Calculated properties

| Crystal | Symmetry | System | Functional | Remark | Result |
|---|---|---|---|---|---|
| ordered Hf0.5Zr0.5O2 | P-4m2 | -3% (001) biaxial strain, out-of-plane dimension fixed | RPBE | - | elastic strain energy 38.54 meV atom⁻¹; mean in-plane stress σ∥ (positive = tensile) -18.30 GPa |
| GaAlAsBi | I212121 | ε_biax = -2% in the (001) plane | DFT (LDA) | - | elastic strain energy 6.190 meV atom⁻¹; mean in-plane stress σ∥ (positive = tensile) -1.959 GPa |
| cinnabar mercury(II) telluride | - | ε_biax = +0.75% in the (0001) plane | DFT (r2SCAN) | - | elastic strain energy 0.252 meV atom⁻¹; mean in-plane stress σ∥ (positive = tensile) 0.159 GPa |
| ordered Ge0.625Si0.375 | P3m1 | -3.6% [0001] uniaxial strain, lateral dimensions fixed | GFN1-xTB (tight binding) | - | elastic strain energy 14.26 meV atom⁻¹; applied uniaxial stress (σ > 0 for tension) -5.582 GPa |
| LuScSi2O7 | C2 | ε_biax = +3.6% in the (100) plane | DFT (r2SCAN) | - | elastic strain energy 22.56 meV atom⁻¹; mean in-plane stress σ∥ (positive = tensile) 8.366 GPa |
| Mg2CdHg3O6 | R3 | ε_biax = +1% in the (0001) plane | CHGNet 0.3.0 (machine-learned potential) | - | elastic strain energy 1.062 meV atom⁻¹; mean in-plane stress σ∥ (positive = tensile) 1.055 GPa |
| ScInSi2O7 | C2 | +2% biaxial strain in the (010) plane, other dimensions held | SevenNet-l3i5 (machine-learned potential) | - | elastic strain energy 10.33 meV atom⁻¹; mean in-plane stress σ∥ (positive = tensile) 6.516 GPa |
| TaW6 | Fmmm | ε_biax = +1% in the (010) plane | SevenNet-l3i5 (machine-learned potential) | - | elastic strain energy 3.508 meV atom⁻¹; mean in-plane stress σ∥ (positive = tensile) 3.394 GPa |
| Ge2SiN4 | R3m | ε_biax = +4.5% in the (11-20) plane | DFT (PBEsol) | - | elastic strain energy 66.63 meV atom⁻¹; mean in-plane stress σ∥ (positive = tensile) 23.36 GPa |
| CrTiSiN | R3m | +2% (0001) biaxial strain, out-of-plane dimension fixed | MACE-MPA-0 (machine-learned potential) | - | elastic strain energy 8.547 meV atom⁻¹; mean in-plane stress σ∥ (positive = tensile) 5.810 GPa |
| RbAgO | I4/mmm | ε_biax = -1% in the (100) plane | WC | - | elastic strain energy 0.801 meV atom⁻¹; mean in-plane stress σ∥ (positive = tensile) -0.538 GPa |
| Sc2InGaO6 | R3 | +1.5% uniaxial strain along [1-100] | DFT (r2SCAN) | - | elastic strain energy 1.717 meV atom⁻¹; applied uniaxial stress (σ > 0 for tension) 3.204 GPa |
| Mg5In2 | C2/m | +3% biaxial strain in the (100) plane | DFT (PBEsol) | doubtful | elastic strain energy 8.407 meV atom⁻¹ |
| LuGaO3 | P3m1 | ε_biax = -2.4% in the (0001) plane | MACE-MPA-0+D3(BJ) (machine-learned potential) | - | elastic strain energy 15.05 meV atom⁻¹; mean in-plane stress σ∥ (positive = tensile) -8.573 GPa |
| ordered Si0.5Ge0.5 | P3m1 | ε_biax = -0.75% in the (0001) plane | DFT (PBEsol) | - | elastic strain energy 1.530 meV atom⁻¹; mean in-plane stress σ∥ (positive = tensile) -1.505 GPa |
| perovskite calcium hafnium oxide | - | +1.5% (100) biaxial strain, out-of-plane dimension fixed | PET-OMat-S (machine-learned potential) | - | elastic strain energy 6.374 meV atom⁻¹; mean in-plane stress σ∥ (positive = tensile) 5.083 GPa |